crystal & space group & system & theory & result \\
\hline
Sn$_{2}$ZrO$_{6}$ & Pbcn & - & r2SCAN & largest principal value of the r2SCAN BTE lattice thermal conductivity tensor at 300 K 13.69 W/m·K \\
RbWSbO6 & P4122 & temperature: 300 & r2SCAN & largest principal value of the r2SCAN BTE lattice thermal conductivity tensor at 300 K 2.18 W/m·K; isotope-pure κ$_{ph}$ at T = 300 K, averaged over directions (BTE, r2SCAN) 1.79 W/m·K; relative weight of four-phonon processes in the scattering of heat-conducting phonons at 300 K (r2SCAN Boltzmann transport) 13.0 %; phonon MFP at 50% of cumulative κ$_{L}$ at 300 K from the Boltzmann transport equation with r2SCAN 3.8 nm; κ$_{ph}$,a (300 K, r2SCAN BTE) 1.58 W/m·K; b-axis lattice thermal conductivity at 300 K from the Boltzmann transport equation with r2SCAN 1.58 W/m·K \\